Calculated properties

Within MACE-MPA-0 (machine-learned potential), GeS3Sn2 (space group P-3m1, No. 164) is found to have a shear modulus (VRH average) of 24.05 GPa, an aggregate Young's modulus Y (VRH) of 63.95 GPa, an elastic stiffness constant C11 of 90.66 GPa, an elastic stiffness constant C12 of 39.19 GPa, an elastic stiffness constant C13 of 54.40 GPa and an elastic stiffness constant C33 of 87.68 GPa.
Within GFN1-xTB (tight binding), TiSi3C4 (space group P3m1) (remark: without LO-TO splitting) is found to have an ω_max(Γ) of 790 cm^-1.
Within GW (G₀W₀@PBEsol), O6STe (space group R-3, No. 148) is found to have a computed electronic band gap of 2.7 eV.
Within PBE+U, AsNiO4Tl2 (space group P21, No. 4) is found to have a net magnetic moment μ of 0.1 μ_B/atom.
GeSiTaZr (space group Pmn21, No. 31) was studied in PET-OMat-S (machine-learned potential), where its min. optical phonon freq. at Γ (imag. as negative) equals 58.74 cm^-1.
Within HSEsol, LaAgTi2O6 (space group P4/mmm) is found to have a computed smallest direct gap of 3.533 eV.
Within WC, half-Heusler BiCoZr (uniaxial strain ε = +1.5% along [110]) is found to have a computed smallest direct gap of 1.682 eV.
yttrium indium nitride (YIn2N3) (space group P-3m1, No. 164) was studied in MACE-MPA-0 (machine-learned potential), where its elastic stiffness constant C44 equals 67.59 GPa, its Poisson's ratio from the Hill-averaged bulk and shear moduli equals 0.274, its longitudinal wave velocity of the polycrystalline aggregate equals 5.918 km/s, its transverse elastic wave velocity in the polycrystal equals 3.301 km/s and its Debye characteristic temperature from elastic data equals 457.2 K.
Within hybrid DFT (HSE06), a two-dimensional crystal of Ge2S5SbSc is found to have a computed electronic band gap of 1.2 eV.
intermetallic Pd3Cu3Sn2 (space group R3m, No. 160) was studied in PET-OMat-S (machine-learned potential), where its min. optical phonon freq. at Γ (imag. as negative) equals 33.43 cm^-1.
zinc-blende silver(I) iodide ((001)-plane biaxial strain: +1.5%) was studied in PBEsol+D3, where its computed electronic band gap equals 1.2 eV. Measurements on unstrained AgI (zincblende, F-43m) find a band gap of 2.8 eV.
N5Sb4 (space group I4/m, No. 87) was studied in PET-OMAD-S (machine-learned potential), where its min. optical phonon freq. at Γ (imag. as negative) equals -197.8 cm^-1.